First-principles data

DFT (PBEsol) run on Ag3Pb (Fm-3m) finished: electronic DOS in a window of about ±0.4 eV centered on the Fermi energy = 0.230 states/eV per atom, maximum zone-centre phonon frequency ω_max of the modelled cell = 118.9 1/cm
DFT (PBE) run on tetragonal ScMg2 (I41/amd, tetragonal), In-for-Mg substitution (In_Mg) (next to 7 Mg and 7 Sc), doped with 12.5% indium finished: electronic DOS in a window of about ±0.4 eV centered on the Fermi energy = 0.961 states/eV per atom
DFT (r2SCAN) run on YRu3AlSi (P-6m2), Lu substituting for Y, 1 in 6 finished: electronic DOS in a window of about ±0.4 eV centered on the Fermi energy = 0.852 states/eV per atom
DFT (PBEsol) run on orthorhombic TiTaSi2 (Immm, orthorhombic), +1% biaxial strain in the (010) plane, indexed on the ordered cell finished: electronic DOS in a window of about ±0.4 eV centered on the Fermi energy = 0.515 states/eV per atom
DFT (PBE) run on tetragonal ordered HfVGe0.5Si0.5 (P4mm, tetragonal), neutral H interstitial defect (H_i), periodic cell with 24 atoms finished: electronic DOS in a window of about ±0.4 eV centered on the Fermi energy = 0.452 states/eV per atom
SCAN run on rhombohedral Mg5Ge (R32, rhombohedral) (remark: doubtful) finished: electronic DOS in a window of about ±0.4 eV centered on the Fermi energy = 0.449 states/eV per atom
TPSS run on monoclinic Ti3IrSi4 (Pm, monoclinic), Ga-for-Si substitution (Ga_Si) (site 1 of 4), doped with 25% gallium (remark: doubtful: the average over energy may be far from the value at the Fermi level itself, and can even change the other way) finished: electronic DOS in a window of about ±0.4 eV centered on the Fermi energy = 0.516 states/eV per atom
DFT (PBEsol) run on orthorhombic MnCoB (Fmmm, orthorhombic) finished: electronic DOS in a window of about ±0.4 eV centered on the Fermi energy = 0.924 states/eV per atom, spin polarization ratio near the Fermi energy = 3.62 %, largest atomic spin magnetic moment = 1.048 μ_B
DFT (r2SCAN) run on Hf4CN3 (I4/mmm), neutral Hf vacancy (next to 2 C and 4 N), 32-atom cell finished: electronic DOS in a window of about ±0.4 eV centered on the Fermi energy = 0.204 states/eV per atom
DFT-LDA run on beta-iron monoboride, Co-for-Fe substitution (Co_Fe), doped with 25% cobalt finished: electronic DOS in a window of about ±0.4 eV centered on the Fermi energy = 0.798 states/eV per atom, spin polarization ratio near the Fermi energy = -56.35 %, net magnetic moment of the simulation cell (spin only) = 3.264 μ_B, largest atomic spin magnetic moment = 1.175 μ_B
DFT (PBEsol) run on trigonal W2Ti2C3Si (P-3m1, trigonal) finished: electronic DOS in a window of about ±0.4 eV centered on the Fermi energy = 0.400 states/eV per atom
DFT (PBE) run on cubic Laves phase HfFe2, Cu-for-Fe substitution (Cu_Fe), 1 in every 16 substituted finished: electronic DOS in a window of about ±0.4 eV centered on the Fermi energy = 0.872 states/eV per atom, spin polarization ratio near the Fermi energy = -14.50 %, net magnetic moment of the simulation cell (spin only) = 22.68 μ_B, largest atomic spin magnetic moment = 1.858 μ_B
DFT-LDA run on trigonal Mo3CrCN3 (P3m1, trigonal), O-for-C substitution (O_C), 1 in every 4 substituted finished: electronic DOS in a window of about ±0.4 eV centered on the Fermi energy = 0.506 states/eV per atom
r2SCAN+rVV10 run on CoNiSi4 (R-3m), neutral Ni vacancy, 24-atom cell finished: electronic DOS in a window of about ±0.4 eV centered on the Fermi energy = 0.229 states/eV per atom
DFT (PBEsol) run on ordered ZrSnS2Te1.5Se0.5, nanosheet finished: electronic DOS in a window of about ±0.4 eV centered on the Fermi energy = 0.240 states/eV per atom
DFT (PBEsol) run on hexagonal WSiC2 (P63mc, hexagonal), neutral Cu interstitial defect (Cu_i), periodic cell with 32 atoms finished: electronic DOS in a window of about ±0.4 eV centered on the Fermi energy = 0.365 states/eV per atom
PBE+D3(BJ) run on ZrTe2 (P-3m1), neutral Zr vacancy, under +1% of biaxial strain in the (0001) plane, 27-atom cell finished: electronic DOS in a window of about ±0.4 eV centered on the Fermi energy = 0.355 states/eV per atom
DFT (PBEsol) run on HfZrC2 (R-3m) (remark: doubtful) finished: electronic DOS in a window of about ±0.4 eV centered on the Fermi energy = 0.142 states/eV per atom
DFT (PBE) run on trigonal diniobium carbide (Nb2C) (P-3m1, trigonal) finished: electronic DOS in a window of about ±0.4 eV centered on the Fermi energy = 0.506 states/eV per atom
BLYP run on trigonal IrRh2 (P-3m1, trigonal), Ag-for-Ir substitution (Ag_Ir), -1.6% biaxial strain in the (0001) plane (cubic {111}), 11.1% Ag substitution finished: electronic DOS in a window of about ±0.4 eV centered on the Fermi energy = 1.298 states/eV per atom
DFT (PBEsol) run on monoclinic HfZrNbN3 (C2, monoclinic), O-for-N substitution (O_N) (site 1 of 3), 1 in every 15 substituted finished: electronic DOS in a window of about ±0.4 eV centered on the Fermi energy = 0.327 states/eV per atom
DFT-LDA run on cubic AlCo3 (Pm-3m, cubic) finished: electronic DOS in a window of about ±0.4 eV centered on the Fermi energy = 1.569 states/eV per atom, spin polarization ratio near the Fermi energy = -57.17 %, largest atomic spin magnetic moment = 1.242 μ_B
DFT (PBE) run on rock-salt hafnium carbide, neutral C vacancy (V_C), periodic cell with 32 atoms finished: electronic DOS in a window of about ±0.4 eV centered on the Fermi energy = 0.183 states/eV per atom
revTPSS run on trigonal MoVS3Te (P3m1, trigonal), neutral S antisite on the Mo site (S_Mo), periodic cell with 24 atoms finished: electronic DOS in a window of about ±0.4 eV centered on the Fermi energy = 0.414 states/eV per atom, spin polarization ratio near the Fermi energy = -26.74 %, net magnetic moment of the simulation cell (spin only) = 2.539 μ_B, largest atomic spin magnetic moment = 0.613 μ_B